InGaZnO4 in a low-density amorphous state at 5.53 g/cm³, H atom (neighbours Ga at 1.61 Å (which has 3 O), In at 1.96 Å (4 O); nearest O at 2.59 and 2.63 Å) at an O vacancy holding one H (charge 0; as H on metal; the missing O was bonded to 1 In and 2 Ga; nearest metals Ga at 1.6 Å, In at 2.1 Å, Ga at 2.4 Å, In at 3.5 Å and Zn at 3.5 Å) by DFT (r2SCAN) (remark: a learned potential made the glass; this form is never the stable one in HSE06) → s-orbital spin population in the atom's PAW sphere 0.001 electrons